According to DFT-r2SCAN, the (10$\bar{1}$0) LiMg$_{6}$ surface (space group R$\bar{3}$) has a surface energy of 0.7 J/m².